DFT results

Sr$_{2}$TiO$_{4}$(001) (I4/mmm)/WS$_{2}$(0001) (P6$_{3}$/mmc) junction by r2SCAN+rVV10 -> interface separation energy 0.439 J/m², shortest film–substrate distance 3.20 Å, interfacial dipole -0.641 eV
Pmmn Cu3Al(001) on Pm-3m YPt3(100), fit 3 by r2SCAN+rVV10 -> interface separation energy 3.82 J/m², shortest film–substrate distance 2.32 Å, contact potential V$_{c}$ -0.853 eV
MgCl$_{2}$(0001) (P$\bar{3}$m1)/Sr$_{3}$V$_{2}$O$_{8}$(0001) (R$\bar{3}$m) junction by r2SCAN+rVV10 -> interface separation energy 0.232 J/m², shortest film–substrate distance 3.14 Å, interfacial dipole 0.0474 eV
Fm-3m Co2FeAl(110) on Pm-3m CuAu3(110) by r2SCAN+rVV10 -> interface separation energy 3.24 J/m², shortest film–substrate distance 2.56 Å, contact potential V$_{c}$ -0.241 eV
Te(10$\bar{1}$0) (P3$_{1}$21)/SrNiF$_{6}$(11$\bar{2}$0) (R$\bar{3}$m) junction by r2SCAN+rVV10 -> interface separation energy 0.490 J/m², shortest film–substrate distance 2.70 Å, interfacial dipole -2.67 eV
ThSiO$_{4}$(100) (I4$_{1}$/amd)/Sb$_{2}$Te$_{2}$Se(0001) (R$\bar{3}$m) junction by r2SCAN+rVV10 -> interface separation energy 0.379 J/m², shortest film–substrate distance 3.07 Å, interfacial dipole 0.223 eV
Fm-3m LuN(100) on P42/mnm MgSb2O6(001), fit 2 by r2SCAN+rVV10 -> interface separation energy 2.51 J/m², shortest film–substrate distance 2.19 Å, interfacial dipole -2.52 eV
Ru$_{2}$Si(001) (Pnma)/W(110) (Im$\bar{3}$m) junction, fit 2 by r2SCAN+rVV10 -> interface separation energy 5.00 J/m², shortest film–substrate distance 2.35 Å, contact potential V$_{c}$ -0.341 eV